formula  system  theory  Wiberg bond index of the Hf–O bond to the leaving group  IAO net charge q(Hf) of the central atom [e]  IAO charge q(O) of the leaving atom [e]  WBI of the forming Hf–F bond
the first transition state in the aqueous cleavage of the Hf-O bond of HfF3-OHf(OH)3 (a cluster model of HfO2) by HF2⁻  3 further explicit waters, etchant at 1 mol/L, a path on which the metal first binds the new group; at this point: Hf-F forms and H transfer  ωB97M-V/SMD//B3LYP-D4  0.51  1.90  -0.82  0.05